Simulation summary

O vacancy with added H near the interface of amorphous HfO2 on monolayer MoS2, 1.1 Å into the amorphous HfO2 from interface 1 by HSE06+D3(BJ) (remark: one site in one model; its depth differs with its charge; this method missed its lab check) → isotropic HFCC (95Mo) of the atom with the largest spin population, charge state -1 27.5 MHz